Compound, Space group, System, Method, Remark, Result
Cu₂SrAsSb, No. 129, -, HISS, -, density of states N(E) averaged over approximately EF ± 0.4 eV 0.267 states/eV per atom
CuGeAsTe, No. 160, -, PBEsol, -, density of states N(E) averaged over approximately EF ± 0.4 eV 0.295 states/eV per atom
Pd₃Ba₂As₃, No. 71, "Ca-on-Ba substitution (next to 8 As and 6 Pd), 1 of 8 replaced", r2SCAN, -, density of states N(E) averaged over approximately EF ± 0.4 eV 0.336 states/eV per atom
GaZn₂Ir₄Mg, No. 123, "Ge-on-Ga substitution, 1 of 4 replaced", PBEsol, -, density of states N(E) averaged over approximately EF ± 0.4 eV 0.517 states/eV per atom
MnB2, P6/mmm, "N substituting for B, 1 in 16", HISS, -, density of states N(E) averaged over approximately EF ± 0.4 eV 0.096 states/eV per atom; net spin magnetic moment per cell 0.000 Bohr magnetons; max. atomic spin moment ms 3.517 Bohr magnetons
CuPt-ordered GaInSb₂, -, "neutral Sb self-interstitial, 28-atom simulation cell", r2SCAN, -, density of states N(E) averaged over approximately EF ± 0.4 eV 0.129 states/eV per atom
PdPt, No. 187, "neutral Pt vacancy, 36-atom simulation cell", HSE06, -, density of states N(E) averaged over approximately EF ± 0.4 eV 1.169 states/eV per atom
Al₄AgPd₃Y₂, No. 115, "neutral Al vacancy (site 2 of 3), 30-atom simulation cell", r2SCAN, -, density of states N(E) averaged over approximately EF ± 0.4 eV 0.560 states/eV per atom
AlMg₃Ba₂, No. 166, "Pb-on-Al substitution, 1 of 4 replaced", PBEsol, -, density of states N(E) averaged over approximately EF ± 0.4 eV 0.786 states/eV per atom
tetragonal AlPt₃, No. 127, -, AM05, -, density of states N(E) averaged over approximately EF ± 0.4 eV 0.542 states/eV per atom
Au₄LaCa₃, No. 229, "neutral Ca self-interstitial, 32-atom simulation cell", r2SCAN+SOC, -, density of states N(E) averaged over approximately EF ± 0.4 eV 0.594 states/eV per atom
Ag₃Pd₂Mg₃, No. 189, -, r2SCAN, -, density of states N(E) averaged over approximately EF ± 0.4 eV 0.313 states/eV per atom
InAu₁₂Mg₃, No. 123, "neutral Au self-interstitial, 32-atom simulation cell", SG4, -, density of states N(E) averaged over approximately EF ± 0.4 eV 0.296 states/eV per atom
Ca2Pt3AgGe4, P-4m2, "neutral Pt vacancy (5-fold site), 30-atom cell", rVV10, -, density of states N(E) averaged over approximately EF ± 0.4 eV 0.464 states/eV per atom
V₂Mo₂S₇Se, No. 156, "neutral S vacancy (site 6 of 7), 36-atom simulation cell", r2SCAN+D3(BJ), -, density of states N(E) averaged over approximately EF ± 0.4 eV 0.195 states/eV per atom; spin polarization near the Fermi level -46.20 %; net spin magnetic moment per cell 5.8 Bohr magnetons; max. atomic spin moment ms 0.959 Bohr magnetons
PdBaP, No. 198, -, PBEsol, -, density of states N(E) averaged over approximately EF ± 0.4 eV 0.420 states/eV per atom
InLa₅Te₄, No. 87, "S-on-Te substitution, 1 of 16 replaced", HSE06, -, density of states N(E) averaged over approximately EF ± 0.4 eV 0.365 states/eV per atom
Ni3AuSb8, R-3, "neutral Sb-on-Ni antisite, 48-atom cell", BEEF-vdW, -, density of states N(E) averaged over approximately EF ± 0.4 eV 0.424 states/eV per atom
NpCo2Si2, I4/mmm, "Al substituting for Co, 25% Al", MVS, not the ground state, density of states N(E) averaged over approximately EF ± 0.4 eV 0.817 states/eV per atom; spin polarization near the Fermi level 3.79 %; net spin magnetic moment per cell 8.735 Bohr magnetons; max. atomic spin moment ms 3.339 Bohr magnetons
dimolybdenum carbide, No. 162, "O-on-C substitution (site 2 of 2), 1 of 9 replaced", vdW-DF3-opt1, -, density of states N(E) averaged over approximately EF ± 0.4 eV 0.665 states/eV per atom
PtNiCuAl3, P3m1, -, LDA, -, density of states N(E) averaged over approximately EF ± 0.4 eV 0.272 states/eV per atom
Au₃Mg₂Ca, No. 123, -, WC, -, density of states N(E) averaged over approximately EF ± 0.4 eV 0.376 states/eV per atom
Ti₅MgN₆, No. 12, -, r2SCAN+D3(BJ)-ATM+SOC, -, density of states N(E) averaged over approximately EF ± 0.4 eV 0.309 states/eV per atom
Al₄Ag₃AuSr₂, No. 115, "neutral Al vacancy (site 2 of 3), 30-atom simulation cell", r2SCAN, -, density of states N(E) averaged over approximately EF ± 0.4 eV 0.474 states/eV per atom